Simulation summary

orthorhombic Th2Fe2In in Cmmm, #65 | r²SCAN | B_0: 74 GPa
orthorhombic Au2Si3Bi in Pmma, #51 | r²SCAN | magnetization M: 0.00 μB per atom
hexagonal TaNiB (11-20) in P-62m, #189, spin polarisation off | r²SCAN | surface energy: 3.40 J m-2
monoclinic Pt2S5 in P21/m, #11, spin polarisation off | r2SCAN+rVV10 | volume per atom: 20.6 A^3/atom